[rev-vdW-DF2] CH3CH(CH3)NC(CH3)NC(CH3)CH3 adsorbed on Al/Cu-terminated θ-CuAl2(101): zero-point energy change on adsorption = 0.04 eV, net Bader charge on the adsorbate = -1.54 e, work function change on adsorption (one adsorbate per 1.88 nm²) = -0.74 eV, highest harmonic wavenumber of the adsorbate = 3116 cm-1
[rev-vdW-DF2] CH3CH(CH3)NCHCH3 on Al-terminated NiAl(100): zero-point energy change on adsorption = 0.02 eV, net Bader charge on the adsorbate = -1.61 e, work function change on adsorption (one adsorbate per 1.0 nm²) = -0.59 eV, highest harmonic wavenumber of the adsorbate = 3028 cm-1